2H-cuprous aluminate, under 8 GPa by HSEsol -> calculated smallest valence-to-conduction band gap at the same k-point 3.817 eV